DFT results

Fe4Rh (space group I4/m) by PET-OMat-S (machine-learned potential) → lowest optical phonon at the zone centre (negative if imaginary) 171.3 cm⁻¹